EAM (force field) run on nickel monoaluminide (R-3m, No. 166), (10-10) surface plane, film thickness 7.0 Å finished: surface energy = 1.78 J/m²
Stillinger-Weber (force field) run on ordered ZnTe0.5Se0.5 (P-4m2, No. 115) finished: energy of mixing from ZnSe and ZnTe in the F-43m structure = 16.90 meV/atom
LDA run on TaGaP (P-62m) (remark: doubtful: it includes the strain energy of another functional's geometry) finished: formation energy = -0.27 eV per atom
GGA-PBE run on rhodium trifluoride (R-3c, No. 167), neutral v_Rh defect, 32-atom host supercell finished: net spin moment of the cell = 2.996 μB, largest spin moment on one atom = 0.587 μB
r²SCAN run on titanium aluminide (P-6m2, No. 187), Pb_Al defect, 1 out of 18 finished: substitution energy = 0.81 eV
r²SCAN run on SrCo2P2 (I4/mmm, No. 139), (1 0 1) surface plane, film thickness 10.6 Å finished: work function = 4.43 eV
r²SCAN run on Ta2NbN3 (R32, No. 155) finished: energy of mixing from TaN and NbN in the P-6m2 structure = -2.851 meV/atom
r2SCAN+D3(BJ) run on aluminum arsenide, (1 1 0) surface plane, film thickness 6.0 Å finished: ionization energy = 5.60 eV; vs measured: AlAs (F-43m): ionisation energy = 6 eV